Computed values

According to HSE06, a thin (11-20)-oriented layer of MgHfAs2 (thickness t ≈ 8 Å (ordered-cell indices), Bi substitution at the outermost As sites) (remark: doubtful: this k-mesh is coarse for a metal) has a workfunction of 4.22 eV. At the vdW-DF2 level, a neutral Co vacancy in Sc6RuCo [I4/mmm] (32-atom cell) shows a density of states N(E) averaged over approximately E_F ± 0.4 eV of 1.294 states/eV per atom, a degree of spin polarisation around E_F of 0.84 % and a largest single-site spin moment (m_max) of 0.175 Bohr magnetons. At the HISS+SOC level, a Cl dopant on a S site (Cl_S) (next to 1 Hf and 2 Ta) in HfTa2Pt2S10 [P-1] (site fraction 1/20) shows a density of states N(E) averaged over approximately E_F ± 0.4 eV of 0.205 states/eV per atom. At the r2SCAN level, Fe5Ni6Cu [Cmmm] shows an average volume per atom of 11.2 Å^3/atom. According to HSE06, Cu substituting for Mg in MgCdZn2Se4 [I-42m] (1 in 5) has a calculated max. energy gap near E_F of 1.445 eV, a calculated ε(lowest unoccupied) − ε(highest occupied) of 0.559 eV, a net spin magnetic moment per cell of 1 Bohr magnetons and a largest single-site spin moment (m_max) of 0.440 Bohr magnetons. At the r2SCAN+rVV10 level, a Mo dopant on a Re site (Mo_Re) (7-fold site) in ReI3 [P2_1/m] (site fraction 1/6) shows an a-axis lattice constant of 8.823 Å, a unit cell dimension b of 11.48 Å, a unit-cell parameter c of 9.254 Å, an avg. dopant–NN distance (7 neighbors) of 2.721 Å and a relative change in volume per atom of -0.005 %. At the r2SCAN level, VMo4GeSi2 [I4/mcm] shows a density of states N(E) averaged over approximately E_F ± 0.4 eV of 0.552 states/eV per atom. According to HSE06, TiAu2 (101) [I4/mmm] (d_slab = 6.3 Å) has a workfunction of 4.64 eV.